crystal, space group, system, functional, remark, result
tetragonal LuRu2Si2, "I4/mmm, #139", r2SCAN lattice parameters and atomic positions, PBEsol + Boltzmann transport with a constant mean free path, the same calculation in r2SCAN missed its lab check, "ordinary RH (B ∥ a, B → 0, 295 K) 1.53 ×10⁻¹⁰ m³/C; ordinary part of the weak-field Hall coefficient at 295 K for H//c (RH < 0 if electron-like) 1.26 ×10⁻¹⁰ m³/C; orientationally averaged weak-field ordinary Hall coefficient at 295 K 1.44 ×10⁻¹⁰ m³/C"
AlN, -, "C in an interstitial position (C_i), spin magnetic moments of 1 and 0 μB in charge states -1 and -2, respectively, metastable in charge state -2", HSE06 hybrid DFT, such energies were too low in their lab check, vertical optical transition energy for electron ionization at q = -2 1.96 eV; vertical photoluminescence energy for hole capture at charge -2 3.63 eV
AlSb, -, "F in an interstitial position (F_i), chemical potentials referenced to the elemental phases", HSE06 hybrid DFT, a lower state may be missing; not checked against measurements, "defect formation energy E^f for a mid-gap Fermi level -3.18 eV; energetically most favorable charge state, Fermi level halfway between VBM and CBM -1 e; defect formation energy ΔHD,q (q = +1, EF = EV) -2.77 eV; defect formation energy ΔHD,q (q = -1, EF = EV) -2.30 eV"
Si–Si bond oxidation by H2O2 in the presence of HF in water (SiH2(SiH3)-SiH3 cluster model of Si), -, one-step oxidation by 1 molar preassociated etchant with 3 added explicit waters, r²SCAN-D4/SMD//B3LYP-D4, this method missed its lab check, "Gibbs free energy of the reactant complex relative to the separated reactants at 25 °C 29.2 kJ/mol; Gibbs energy of the transition state relative to the separated reactants (2 Si-O bonds form, Si-Si breaks, O-O breaks and 2 H transfers, 25 °C) 80.7 kJ/mol; Gibbs free energy of the product complex relative to the separated reactants at 25 °C -455.2 kJ/mol"
gas-phase dissociation TiCl(OEt)⁻ → Ti(OEt) + Cl⁻, -, -, ωB97M-V//ωB97X-D3(BJ), not checked against measurements; a ground state's spin is unsure, ΔE of dissociation at 0 K 2.66 eV
BEt3 adsorbed on bare Cu(111), -, "coverage 1.14 per nm², intact", r²SCAN+rVV10, this method missed its lab check, "adsorption energy, defined as E(adsorbate/surface) − E(surface) − E(free adsorbate) -0.86 eV"
clean Si0.5Ge0.5(001)-2×1, -, "band of the Si-H stretch of SiH bonded to two Ge and Si (one mode per cell) at the reacting site after the step SiH4(g) → SiH3* + H* (at the two atoms of one dimer (bare Si and bare Si)), in-plane cell area of 2.5 nm²", rev-vdW-DF2, the product may have lower forms, harmonic frequency 2069 cm^-1
a free-standing (100) film of 6 cation layers cut from antipolar orthorhombic (Pbca) HfO2, -, "indexed on a 10.0 × 5.2 × 5.0 Å cell, at +1.5% biaxial strain, bare", HSE06 on r²SCAN+rVV10 geometries, this method missed its lab check; it may have no barrier to the lower form; only metastable; the k-mesh can miss a band edge, E_vac − E_VBM(bulk) averaged over both surfaces 8.83 eV
the gas-phase dissociative ionization e⁻ + TiCl(OMe) → Ti(OMe) + Cl⁺ + 2 e⁻, -, -, CCSD(T)//ωB97X-D3(BJ), not checked against measurements; a ground state's spin is unsure, "Eth (thermochemical, 0 K) 18.35 eV"
α-Al2O3, "R-3c, #167", "H–vacancy complex (H_i–V_Al), charge 0, spin 1, about C1 symmetry, nucleus: Al with 6 O at 1.83 to 1.96 Å, 1.87 Å from the atom with the most spin", r²SCAN on HSE06 geometries, the ground state is unsure; the isotropic part lacks core polarization, a_iso(²⁷Al) -11.7 MHz; ²⁷Al anisotropic hyperfine constant b (A∥ = a + 2b) 0.54 MHz
methylated amorphous SiO2 with 2.8 Si-CH3/nm² and 1.4 OH/nm² (model of SiOCH), -, "reaction O-[C3H9Si]* + TaCl5 → O-TaCl4* + [C3H9Si]Cl at a full inhibitor layer of (dimethylamino)trimethylsilane (bound by SiMe3(NMe2) + H* → SiC3H9* + C2H7N; 0.7 per nm²), surface cell area 1.45 nm², p = 10 Pa", transition-state theory on rev-vdW-DF2//r²SCAN+rVV10, not checked against measurements; one patch of a glass that a learned potential made; the slab may have a lower form; with estimated vibrations, "common logarithm of the net per-site reaction rate in s⁻¹ at 250 °C, competition from other reactions ignored -13.1; common logarithm of the net per-site reaction rate in s⁻¹ at 400 °C, competition from other reactions ignored -10.4; common logarithm of the net per-site reaction rate in s⁻¹ at 550 °C, competition from other reactions ignored -8.6"
amorphous InGaZnO4 surface with OH at an areal density of 6.9 nm⁻², -, "Si atom (in C6H18N3Si; bonded to 3 N, and to O of the surface) of reacted SiH(NMe2)3 (split into C6H18N3Si (on O) and H (on Ga)), surface coverage 0.86 nm⁻²", r²SCAN ΔSCF on r²SCAN+rVV10 geometries, "its lab check passed, but had no case like this; one small patch, and a learned potential made the glass; the surface is metastable, as it has a lower form; other products may be lower", Si 2p3/2 XPS peak position on a binding-energy scale zeroed at the adsorbate-free surface's vacuum level and calibrated with one measured line 106.41 eV
Ba3Ge5, Cmcm, "r2SCAN structure, axes b < a < c", r2SCAN meta-GGA, -, "a-axis ρ₀λ figure of merit in the constant-mean-free-path approximation 39.3 ×10⁻¹⁶ Ω m²; resistivity–mean free path product for transport along b, constant-λ approximation 38.9 ×10⁻¹⁶ Ω m²; c-axis ρ₀λ figure of merit in the constant-mean-free-path approximation 32.5 ×10⁻¹⁶ Ω m²; constant-mean-free-path ρλ (harmonic mean over the three principal axes) 36.6 ×10⁻¹⁶ Ω m²"
bare (110) face of tungsten, -, "reaction HfCl4 → HfCl3* + Cl* at a full inhibitor layer of thiophene (bound by thiophene → C4H4S*; 2.7 per nm²), less one molecule per cell,, A = 1.48 nm² per cell", r²SCAN+rVV10, not checked against measurements; an unconfirmed saddle, "transition-state energy relative to the separated reactants -1.92 eV; transition-state energy relative to the adsorbed state 0.74 eV; inhibitor-induced shift in transition-state energy (inhibited minus uninhibited surface, each at its best site) 1.11 eV"
amorphous indium-gallium oxide (1:1 In:Ga), -, "In atom (neighbours O at 2.00, 2.04, 2.23 and 2.39 Å; H at 1.81 Å; nearest metal Ga at 3.26 Å; 1.63 Å from the defect) at an O vacancy holding one H (charge -1; as H on metal; the missing O was bonded to 3 In; nearest metals In at 1.6 Å, In at 2.1 Å, Ga at 3.1 Å, In at 3.5 Å and In at 3.6 Å)", LAK on r²SCAN geometries, "such values missed their lab check, which had only other elements; a learned potential made the glass; it may ionize in a larger cell; metals trap two of the electrons, and in HSE06 such forms are almost never as stable as charge +1", C_Q(¹¹⁵In) 337 MHz; EFG asymmetry parameter η 0.72
free pair of neutral cobalt and lanthanum atoms, -, "lowest electronic state found, interaction energy divided by the bare nuclear Coulomb repulsion", scalar-relativistic r²SCAN, not checked against measurements, screening function φ(0.7 Å) 0.0214; screening function φ(0.8 Å) 0.0143; screening function φ(0.9 Å) 0.00929
Si, -, "F–Au complex (F_i–Au_Si), charge 0, spin 1, about Cs symmetry, nucleus: F with 1 Si at 1.62 Å, part of the defect, 3.01 Å from the atom with the most spin", HSE06 hybrid DFT, the ground state is unsure, net unpaired spin inside the atomic Voronoi polyhedron 0.026 electrons; p-orbital spin population in the atom's PAW sphere 0.005 electrons
LuSi, Cmcm, 0.2 at.% excess Si, r²SCAN + transition-state theory with r²SCAN vibrations, this method missed its lab check on diffusion in compounds; a lower path may exist, "Ea(Si, ∥ c, 300 °C) for net transport, non-tracer 2.13 eV; log10 of the mass-transport (non-tracer) diffusion coefficient of Si along the c axis in cm²/s at 100 °C -35.0; log10 of the mass-transport (non-tracer) diffusion coefficient of Si along the c axis in cm²/s at 300 °C -25.0; log10 of the mass-transport (non-tracer) diffusion coefficient of Si along the c axis in cm²/s at 400 °C -22.2; Arrhenius pre-exponential term for net Si transport diffusivity along [001], not tracer diffusivity 5e-07 cm²/s; ΔV* for Si diffusion ∥ c (net transport, not tracer) 1.18 atomic volumes"
gas-phase ion-pair formation e⁻ + AlH3(NEtMe2) → AlH3⁻ + NEtMe2⁺ + e⁻, -, -, B2GP-PLYP-D3(BJ)//ωB97X-D3(BJ), not checked against measurements, "Eth (thermochemical, 0 K) 8.64 eV"
an adlayer of CN on Ru(10-11), -, 0.93 nm² cell, rev-vdW-DF2, "a forced packing, past saturation", work function of the adsorbate-covered surface at 11.9 per nm² 8.25 eV; average Bader charge per adsorbate at a coverage of 11.9 nm⁻² -0.48 e; work function of the adsorbate-covered surface at 15.1 per nm² 9.09 eV; average Bader charge per adsorbate at a coverage of 15.1 nm⁻² -0.41 e
"In-Ga-Zn oxide (amorphous, 1:3:2 metal atomic ratio)", -, "Ga atom (neighbours O at 1.85, 1.89 and 1.92 Å; nearest metal Ga at 2.85 Å; 1.82 Å from the defect) with the most spin in its sphere at an O vacancy holding one H (charge 0; as H on metal; the missing O was bonded to 2 Ga and 1 Zn; nearest metals Ga at 1.7 Å, Ga at 1.8 Å, Zn at 2.0 Å, Ga at 3.5 Å and Zn at 3.6 Å)", HSE06 on r²SCAN geometries, a learned potential made the glass; this form is never the stable one in HSE06, s-like net spin within the atom's PAW radius 0.153 electrons; p-orbital spin population in the atom's PAW sphere 0.135 electrons; spin-up minus spin-down d occupation in the atom's PAW sphere 0.003 electrons
gaseous nitrosyl fluoride (FNO), -, "O atom (bonded to N), isolated molecular species", r²SCAN ΔSCF on r²SCAN+rVV10 geometries, -, "vacuum-referenced O 1s core-level binding energy calibrated against one experimental peak 543.78 eV; O 1s BE shift from O with 2 bonded H neighbors in H2O vapor 3.88 eV; ΔBE_initial(O 1s) vs. O bonded to 2 H in H2O(g) 4.48 eV; O 1s core-level shift minus its initial-state part, relative to O bonded to 2 H in gas-phase H2O -0.60 eV"
"thermal ALD of TaSi2 on Si-terminated TaSi2(10-12) from Ta(N(CH3)2)5, then SiH3CH3", -, "doses: 10 Pa for 2 s then 100 Pa for 10 s, with 5 s purges", a mean-field microkinetic model on r²SCAN+rVV10//rev-vdW-DF2 (worse than guessing on published processes), "this model missed its lab check; the model has no sink for the precursor's carbon, so any that stays limits growth; saturation is unsure, as dense layers rebuild the surface; no growth of TaSi2, with solid SiC favoured; that may be false, as this functional puts deposition too far uphill", net Si loading per cycle at T = 300 °C 0.00 atoms/nm²; net Ta loading per cycle at T = 300 °C 0.00 atoms/nm²; net Si loading per cycle at T = 400 °C 0.00 atoms/nm²; net Ta loading per cycle at T = 400 °C 0.00 atoms/nm²
RuAl(110) (clean surface), -, "C atom (in CO; bonded to O, and to Ru of the surface; one of 2 alike) of reacted dicobalt hexacarbonyl tert-butylacetylene (split into C10H9Co2O4 (on Al and Ru), 2 × CO (on Ru) and H (on Ru)), surface coverage 1.00 nm⁻²", RPBE ΔSCF on r²SCAN+rVV10 geometries, "its lab check passed, but had no case like this; other products may be lower", Fermi-referenced C 1s XPS binding energy calibrated to a single measured peak 285.57 eV
180° (010) wall between ferroelectric domains of Pca21 orthorhombic ZrO2, -, "with the tetragonal pattern reversed and the polar layers in register, which is locally Pbca, strained across the polar axis by +1.5% along a and 0% along b", HSE06 on r²SCAN+rVV10 geometries, not checked against measurements, "calculated energy band gap (of a single domain, on the supercell's k-mesh) 5.5 eV; calculated energy band gap (with the walls, on the supercell's k-mesh) 5.4 eV; VBM position relative to the single-domain VBM -0.01 eV; Ec − Ec(single domain) -0.06 eV"
gas-phase DEA reaction ZrCl3(OCH2CF3) + e⁻ → ZrCl2(OCH2CF3) + Cl⁻, -, -, PBE0-D3(BJ)//ωB97X-D3(BJ), not checked against measurements, "Eth (thermochemical, 0 K) 1.41 eV"
gaseous RhH(PF3)4, -, 10 Pa in N2 carrier gas at 100 Pa, unimolecular rate theory on ωB97M-V//PBE0-D3(BJ), this method missed its lab check on main-group rates, "upper-limit log10 k_tot (k_tot in s⁻¹), single-step unimolecular dissociation, all channels, 100 °C 3.2; upper-limit log10 k_tot (k_tot in s⁻¹), single-step unimolecular dissociation, all channels, 200 °C 6.1; upper-limit log10 k_tot (k_tot in s⁻¹), single-step unimolecular dissociation, all channels, 300 °C 6.6; upper-limit log10 k_tot (k_tot in s⁻¹), single-step unimolecular dissociation, all channels, 400 °C 6.8"
protonolysis reaction TaF5(g) + HI(g) → TaF4I(g) + HF(g), -, -, r²SCAN-D4//ωB97X-D3(BJ), the same calculation in ωB97M-V missed its lab check on transition metals' reaction enthalpies, ΔHr(T = 298 K) 51.6 kJ/mol
first transition state in the aqueous cleavage of the Si-O bond of Si(OH)F2-OSiH3 (a cluster model of SiO2) by water (helped by F⁻), -, "3 further explicit waters, etchant at 1 mol/L, associative path; at this point: Si-O forms and H transfer", ωB97M-V/SMD//B3LYP-D4, -, Si(central)–O(leaving) Wiberg index 0.72; IAO atomic charge at the Si centre 1.99 e; IAO atomic charge on the departing O atom -1.02 e; Wiberg bond order of the Si–O bond being formed 0.25
"In-Ga-Zn oxide (amorphous, 3:1:2 metal atomic ratio)", -, "O atom (bonded to 2 In and 2 Zn; 3.57 Å from the defect) at interstitial H (charge -1; as H on metal; nearest metals Ga at 1.6 Å, Zn at 2.1 Å, In at 3.1 Å, Zn at 3.2 Å and In at 3.3 Å)", HSE06 on r²SCAN geometries, such values missed their lab check; a learned potential made the glass; usually not the lowest form at this charge; includes a lasting rearrangement of the glass, ¹⁷O quadrupolar coupling constant C_Q 2.83 MHz
"bilayer HfS2 (antiparallel, AbC AcB stacking)", -, "under a normal load of 2 GPa, stacking sequence read from the bottom, uppercase = anion", HSE06 on r²SCAN+rVV10 geometries, not checked against measurements, electrostatic potential offset Δφ of the upper layer relative to the lower (averaged over atomic positions) 16.5 mV
"amorphous Si3N4, surface groups: 4.3 NH2/nm² + 4.3 NH/nm²", -, "reaction N-H* + Ru(EtCp)2 → N-Ru(EtCp)* + EtCpH (Ru(EtCp)2 = bis(ethylcyclopentadienyl)ruthenium) at a full inhibitor layer of acetic acid (bound by AcOH + NH2* → C2H3O2* + NH3; 4.3 per nm²), surface cell area 1.16 nm², p = 10 Pa", transition-state theory on rev-vdW-DF2//r²SCAN+rVV10, not checked against measurements; a spectator ligand has slipped on or left its metal; its edge-sharing tetrahedra may be unusually reactive; one patch of a glass that a learned potential made; the slab has a lower form; with estimated vibrations, "common logarithm of the net per-site reaction rate in s⁻¹ at 150 °C, competition from other reactions ignored -28.0; common logarithm of the net per-site reaction rate in s⁻¹ at 250 °C, competition from other reactions ignored -23.0; common logarithm of the net per-site reaction rate in s⁻¹ at 350 °C, competition from other reactions ignored -19.5"